{"formula": "cubic NiPd2Cu", "sg": "Fm-3m", "xc": "r2SCAN", "unscreened Drude plasma frequency ħω_p [eV]": 5.41, "Q_LSP (−ε′/ε″) at 633 nm": 0.69, "total solar absorptance of an opaque surface [%]": 30, "daylight transmittance of a 10 nm film [%]": 23, "average interband contribution to Im(ε) in the 800–2500 nm range": 43}
{"formula": "Nb2FeCo9", "sg": "P4/mmm", "xc": "r2SCAN", "ΔEf [eV per atom]": 0.01}
{"formula": "tetragonal ScMg2Sb", "sg": "P4/mmm", "xc": "r2SCAN", "average Bader volume of Sc [Å^3]": 15.3, "average Bader volume of Mg [Å^3]": 13.0, "average Bader volume of Sb [Å^3]": 45.4}
{"formula": "Cs2TlAlAs2", "sg": "Ibam", "xc": "r²SCAN+rVV10", "magnitude of CQ(As) [MHz]": 24.5, "frequency of the uppermost As NQR line [MHz]": 13.9}
{"formula": "CoPdPt", "sg": "Cmcm", "xc": "r2SCAN", "electron occupation of the 3d subshell per cobalt atom": 7.6, "centroid of the occupied Co 3d PDOS (EF = 0) [eV]": -3.15, "electron occupation of the 4d subshell per palladium atom": 9.3, "centroid of the occupied Pd 4d PDOS (EF = 0) [eV]": -2.76, "electron occupation of the 5d subshell per platinum atom": 9.0, "centroid of the occupied Pt 5d PDOS (EF = 0) [eV]": -3.61}
{"formula": "rhombohedral Ra2PbCeO6", "sg": "R-3", "xc": "HSE06", "calculated Eg (direct) [eV]": 3.67, "calculated SOC-corrected band gap [eV]": 3.55, "calculated minimum direct band gap with spin-orbit coupling [eV]": 3.55}
{"formula": "monoclinic La4C2N5", "sg": "C2/m", "xc": "r2SCAN", "EFG Vzz (C) [×10²¹ V/m²]": -0.54, "asymmetry parameter of the electric field gradient at C": 0.04}
{"formula": "tetragonal CaPd2GaGe", "sg": "P4/nmm", "xc": "r2SCAN", "elastic tensor component C11 [GPa]": 122, "elastic tensor component C12 [GPa]": 68.3, "elastic tensor component C13 [GPa]": 96.6, "elastic tensor component C33 [GPa]": 133, "elastic tensor component C44 [GPa]": 32.9, "elastic tensor component C66 [GPa]": 21.2}
{"formula": "monoclinic Ir4Ge3Si", "sg": "Pm", "xc": "r2SCAN", "bulk modulus K [GPa]": 192}
{"formula": "orthorhombic Sc2Rh2Ga", "sg": "Immm", "xc": "r2SCAN", "electron occupation of the 3d subshell per scandium atom": 1.7, "centroid of the occupied Sc 3d PDOS (EF = 0) [eV]": -2.34, "electron occupation of the 4d subshell per rhodium atom": 8.4, "centroid of the occupied Rh 4d PDOS (EF = 0) [eV]": -2.77, "electron occupation of the 4s subshell per gallium atom": 1.2, "centroid of the occupied Ga 4s PDOS (EF = 0) [eV]": -7.10}
{"formula": "RbGaBr3", "sg": "P21/c", "xc": "r²SCAN+rVV10", "formation energy relative to the convex hull [meV per atom]": 0.0, "E_coh [eV per atom]": 3.05, "density ρ [g/cc]": 3.76}
{"formula": "rhombohedral Ac2RhCl", "sg": "R-3m", "xc": "r²SCAN+rVV10", "C_abs/V of a small sphere in water (400–700 nm) [μm²/μm³]": 18, "C_abs/V of a small sphere in water (700–1350 nm) [μm²/μm³]": 8.3}
{"formula": "BaCaSnSb2", "sg": "Cmc21", "xc": "r²SCAN+rVV10", "minimum Sn–Sb interatomic distance [angstrom]": 2.98, "minimum Ca–Sb interatomic distance [angstrom]": 3.16, "minimum Ba–Sb interatomic distance [angstrom]": 3.51}
{"formula": "BaIr2Zn2B", "sg": "P4/mmm", "xc": "r2SCAN", "bulk modulus K [GPa]": 105}
{"formula": "cubic HfNiPdIn", "sg": "F-43m", "xc": "r2SCAN", "DOS at EF [per eV per atom]": 0.61}
{"formula": "orthorhombic Rh3Pt4", "sg": "Immm", "xc": "r2SCAN", "mean net atomic charge of Rh from Bader analysis [e]": 0.21, "mean net atomic charge of Pt from Bader analysis [e]": -0.16}